First-principles data

- Al3Ti3Co2 [P4/mmm]: PET-OMat-S (machine-learned potential) bulk modulus 126 GPa
- CsRb3P2Br10 [Pmm2], at 0.5 GPa: optB88-vdW computed band gap 2.32 eV